Calculated properties

## m-HfO₂ (-111) slab in vacuum (P21/c, 6 cation layers), clean film with 2 Sm on the Hf sublattice and 1 O vacancy per cell (A = 44 Å²), Sm in the second-outermost cation layer
one-shot HSE06 on r2SCAN+rVV10 orbitals and geometries results
remark: the same calculation in r2SCAN+rVV10 missed its lab check; includes a move of the O vacancy to the surface
E_seg relative to the middle of the film (negative means favorable): -0.472 eV per Sm